Computed values

[Boltzmann equation in PET-MAD, on a structure that the potential relaxed and DFT didn't] CaGe2B2O8 (P-3), temperature: 300: ratio of coherences' conductivity κ_C to total lattice thermal conductivity at 300 K (Boltzmann equation, machine-learned force field) = 12.22 %, proportion of heat-carrying phonon scattering due to 4-phonon interactions at 300 K (Peierls-Boltzmann equation, machine-learning force field) = 12.6 %, thermal-conductivity-weighted median phonon mean free path at 300 K from the BTE with a machine-learning interatomic potential = 12.8 nm, aa component of the lattice thermal conductivity tensor at 300 K (phonon Boltzmann equation, ML interatomic potential) = 3.41 W/m-K, lattice thermal conductivity along the b axis at 300 K from the Boltzmann transport equation with a machine-learning potential = 3.41 W/m-K, MLIP-based BTE lattice thermal conductivity along c at 300 K = 2.79 W/m-K
[Boltzmann equation in PET-MAD, on a structure that the potential relaxed and DFT didn't] Mg2BN2Br (R-3m), temperature: 300: ratio of coherences' conductivity κ_C to total lattice thermal conductivity at 300 K (Boltzmann equation, machine-learned force field) = 1.98 %, proportion of heat-carrying phonon scattering due to 4-phonon interactions at 300 K (Peierls-Boltzmann equation, machine-learning force field) = 12.6 %, thermal-conductivity-weighted median phonon mean free path at 300 K from the BTE with a machine-learning interatomic potential = 10.3 nm, aa component of the lattice thermal conductivity tensor at 300 K (phonon Boltzmann equation, ML interatomic potential) = 10.27 W/m-K, lattice thermal conductivity along the b axis at 300 K from the Boltzmann transport equation with a machine-learning potential = 10.27 W/m-K, MLIP-based BTE lattice thermal conductivity along c at 300 K = 5.72 W/m-K
[Boltzmann equation in PET-MAD, on a structure that the potential relaxed and DFT didn't] BeAs2 (C2/c), temperature: 300: ratio of coherences' conductivity κ_C to total lattice thermal conductivity at 300 K (Boltzmann equation, machine-learned force field) = 0.45 %, proportion of heat-carrying phonon scattering due to 4-phonon interactions at 300 K (Peierls-Boltzmann equation, machine-learning force field) = 6.3 %, thermal-conductivity-weighted median phonon mean free path at 300 K from the BTE with a machine-learning interatomic potential = 397.3 nm, aa component of the lattice thermal conductivity tensor at 300 K (phonon Boltzmann equation, ML interatomic potential) = 43.85 W/m-K, lattice thermal conductivity along the b axis at 300 K from the Boltzmann transport equation with a machine-learning potential = 43.42 W/m-K, MLIP-based BTE lattice thermal conductivity along c at 300 K = 36.30 W/m-K
[Boltzmann equation in PET-MAD, on a structure that the potential relaxed and DFT didn't] YSAG (Y3Sc2Al3O12), temperature: 300: ratio of coherences' conductivity κ_C to total lattice thermal conductivity at 300 K (Boltzmann equation, machine-learned force field) = 16.14 %, proportion of heat-carrying phonon scattering due to 4-phonon interactions at 300 K (Peierls-Boltzmann equation, machine-learning force field) = 2.3 %, thermal-conductivity-weighted median phonon mean free path at 300 K from the BTE with a machine-learning interatomic potential = 79.3 nm, aa component of the lattice thermal conductivity tensor at 300 K (phonon Boltzmann equation, ML interatomic potential) = 6.84 W/m-K, lattice thermal conductivity along the b axis at 300 K from the Boltzmann transport equation with a machine-learning potential = 6.84 W/m-K, MLIP-based BTE lattice thermal conductivity along c at 300 K = 6.84 W/m-K; vs lab value: thermal conductivity 8.5 W/(m K) (garnet, 298 K, undoped)
[Boltzmann equation in PET-OMat, on a structure that the potential relaxed and DFT didn't] NiGaAlO4 (P4_122), temperature: 300: ratio of coherences' conductivity κ_C to total lattice thermal conductivity at 300 K (Boltzmann equation, machine-learned force field) = 1.69 %, proportion of heat-carrying phonon scattering due to 4-phonon interactions at 300 K (Peierls-Boltzmann equation, machine-learning force field) = 2.2 %, thermal-conductivity-weighted median phonon mean free path at 300 K from the BTE with a machine-learning interatomic potential = 191.7 nm, aa component of the lattice thermal conductivity tensor at 300 K (phonon Boltzmann equation, ML interatomic potential) = 29.97 W/m-K, lattice thermal conductivity along the b axis at 300 K from the Boltzmann transport equation with a machine-learning potential = 29.97 W/m-K, MLIP-based BTE lattice thermal conductivity along c at 300 K = 31.32 W/m-K
[Boltzmann equation in PET-MAD, on a structure that the potential relaxed and DFT didn't] Sc6WO12 (R-3), temperature: 300: ratio of coherences' conductivity κ_C to total lattice thermal conductivity at 300 K (Boltzmann equation, machine-learned force field) = 9.93 %, proportion of heat-carrying phonon scattering due to 4-phonon interactions at 300 K (Peierls-Boltzmann equation, machine-learning force field) = 2.8 %, thermal-conductivity-weighted median phonon mean free path at 300 K from the BTE with a machine-learning interatomic potential = 31.0 nm, aa component of the lattice thermal conductivity tensor at 300 K (phonon Boltzmann equation, ML interatomic potential) = 7.75 W/m-K, lattice thermal conductivity along the b axis at 300 K from the Boltzmann transport equation with a machine-learning potential = 7.75 W/m-K, MLIP-based BTE lattice thermal conductivity along c at 300 K = 6.59 W/m-K
[Boltzmann equation in PET-MAD, on a structure that the potential relaxed and DFT didn't] Be2Ge5N8 (Pnma), temperature: 300: ratio of coherences' conductivity κ_C to total lattice thermal conductivity at 300 K (Boltzmann equation, machine-learned force field) = 0.53 %, proportion of heat-carrying phonon scattering due to 4-phonon interactions at 300 K (Peierls-Boltzmann equation, machine-learning force field) = 1.3 %, thermal-conductivity-weighted median phonon mean free path at 300 K from the BTE with a machine-learning interatomic potential = 155.9 nm, aa component of the lattice thermal conductivity tensor at 300 K (phonon Boltzmann equation, ML interatomic potential) = 48.96 W/m-K, lattice thermal conductivity along the b axis at 300 K from the Boltzmann transport equation with a machine-learning potential = 42.27 W/m-K, MLIP-based BTE lattice thermal conductivity along c at 300 K = 30.28 W/m-K
[Boltzmann equation in PET-MAD, on a structure that the potential relaxed and DFT didn't] KCaBi (Pbca), temperature: 300: ratio of coherences' conductivity κ_C to total lattice thermal conductivity at 300 K (Boltzmann equation, machine-learned force field) = 15.00 %, proportion of heat-carrying phonon scattering due to 4-phonon interactions at 300 K (Peierls-Boltzmann equation, machine-learning force field) = 7.0 %, thermal-conductivity-weighted median phonon mean free path at 300 K from the BTE with a machine-learning interatomic potential = 20.5 nm, aa component of the lattice thermal conductivity tensor at 300 K (phonon Boltzmann equation, ML interatomic potential) = 1.17 W/m-K, lattice thermal conductivity along the b axis at 300 K from the Boltzmann transport equation with a machine-learning potential = 1.10 W/m-K, MLIP-based BTE lattice thermal conductivity along c at 300 K = 1.04 W/m-K